DFT results

monoclinic AuInSn (Cm), Pb substituting for In (site 2 of 4), 1/12 substitution / TM (remark: doubtful: it includes the strain energy of another functional's geometry) / ΔE<sub>sub</sub>: 0.45 eV
tetragonal CaPdF<sub>4</sub> (I4/mcm), Bi substituting for Ca, 1/4 substitution / vdW-DF-C09 (remark: doubtful: it includes the strain energy of another functional's geometry) / ΔE<sub>sub</sub>: 5.82 eV
hexagonal CeNiAs (P-6m2), Si substituting for As, 1/8 substitution / TM (remark: doubtful: it includes the strain energy of another functional's geometry) / ΔE<sub>sub</sub>: 0.83 eV
monoclinic Ta<sub>4</sub>Nb<sub>4</sub>AsP<sub>7</sub> (Cm), Hf substituting for Ta (site 2 of 4), 1/8 substitution / WC (remark: doubtful: it includes the strain energy of another functional's geometry) / ΔE<sub>sub</sub>: -0.32 eV
trigonal Y<sub>3</sub>SeS<sub>2</sub> (P-3m1), La substituting for Y (next to 6 S), 1/12 substitution / LDA / ΔE<sub>sub</sub>: -0.07 eV
orthorhombic Cu<sub>2</sub>GeSe<sub>3</sub>, As substituting for Se (next to 3 Cu and 1 Ge), 1/15 substitution / PBEsol (remark: doubtful: it relaxed to a cell whose proportions differ from the given one's by over 8%) / ΔE<sub>sub</sub>: 0.81 eV
Cd2Zn2S3Te (Pm), Ga substituting for Zn (next to 3 S and 1 Te), 1 in 8 / PBEsol / ΔE<sub>sub</sub>: 1.04 eV
cubic Laves phase TiCo<sub>2</sub>, Al substituting for Co, 1/16 substitution / HSE06 / ΔE<sub>sub</sub>: -1.75 eV